Simulation summary

DFT-LDA gives a (101̄0)-oriented wurtzite indium(III) arsenide surface (11.3 Å film) an ionization potential of 5.1 eV. As measured, InAs (F-43m) has an ionisation energy of 5.3 eV (photoemission threshold).
DFT (PBE) gives a (112̄0)-oriented AlTa surface (space group P6̄m2, hexagonal) (5.9 Å film) a WF of 3.8 eV.
PBE+D3(BJ) gives TiSSe (space group P3m1, trigonal) a cell length a of 3.416 Å, a lattice parameter c of 5.736 Å, a density of 4.553 g/cm³, a mean nearest-neighbour distance of 2.449 Å and a mean interlayer spacing ⟨d⟩ of 5.736 Å.
DFT (PBEsol) gives In4GaAlAs2P4 (space group Cm) (remark: doubtful: it includes the strain energy of another functional's geometry) a mixing enthalpy with respect to Cm In₄GaAlAs₆ and Cm In₄GaAlP₆ of 5.959 meV per atom.
DFT (PBEsol) predicts that a (010)-oriented ordered NbAs₀.₅P₀.₅ surface (space group Imm2, orthorhombic) (5.1 Å film) has a surface energy per unit area of 2.8 J m-2.
DFT (PBEsol) gives a (100)-oriented slab of chromium monophosphide (about 8 Å thick, with Sb for the outermost P) (remark: doubtful) a mean nearest-neighbour distance of 2.357 Å, a distance between the outermost atomic planes of 8.341 Å and a distance from a substituent to the closest unsubstituted atom of the slab of 2.719 Å.
PBE+D3(BJ) gives a substitutional Zn impurity at the Ga site (next to 2 Bi and 2 Sb) in Ga₄Sb₃Bi (space group P4̄m2, tetragonal) (1 in 16) (remark: doubtful: it includes the strain energy of another functional's geometry) a substitutional energy of 0.3 eV.
DFT (PBE) gives ordered GaP₀.₂As₀.₈ (space group R3m, rhombohedral) a calculated width of the largest electronic gap close to EF of 0.367 eV and a calculated occupied-unoccupied gap of 0.367 eV. As measured, GaP0.2As0.8 (alloy, F-43m) has a band gap of 1.67 eV (polycrystal, 1e+17 carriers per cm³, 300 K, direct, electroreflectance).
DFT (r2SCAN) predicts that the (11-20) surface of AgCoO2 (space group R-3m) (7.1 Å film) has an ionization potential of 4.7 eV.
DFT (PBE) gives a substitutional Sb impurity at the Si site (next to 6 Co, 1 Ir and 6 Si) in IrCo₃Si₄ (space group R3, rhombohedral) (1 in 16) a cell length a of 6.451 Å, a lattice parameter c of 7.977 Å, an average of the 13 shortest interatomic distances from the doping site of 2.713 Å and a change in average atomic volume of 2.456 %.
MACE-MPA-0 (machine-learned potential) gives a (110)-oriented Co₃La₂ surface (space group Cmce, orthorhombic) (4.3 Å film) a surface energy per unit area of 0.8 J m-2.
DFT (PBEsol) predicts that the (110) surface plane of niningerite (magnesium sulphide) (3.7 Å film) has an electron affinity (EA) of 3.3 eV.
DFT (PBE) predicts that a (100)-oriented MoNb surface (space group Cmmm, orthorhombic) (6.5 Å film) has a surface energy per unit area of 3.1 J m-2.
DFT-LDA gives a (100)-oriented Ag₃Li surface (space group I4/mmm, tetragonal) (3.9 Å film) (remark: doubtful) a DOS within ~0.2 eV of EF of 0.197 states/eV per atom.
vdW-DF-cx gives Na substituting for Zr in Zr2FeCo3 (space group R-3m) (25% Na) a DOS within ~0.4 eV of EF of 1.118 states/eV per atom, a spin polarization near EF of -30.90 %, a total spin moment per cell of 7.91 Bohr magnetons and a maximum local spin moment of 2.130 Bohr magnetons.
DFT (PBEsol) predicts that the (10-10) surface of layered hexagonal AlN (space group P63/mmc) (14.3 Å film) has a surface energy per unit area of 2.0 J m-2.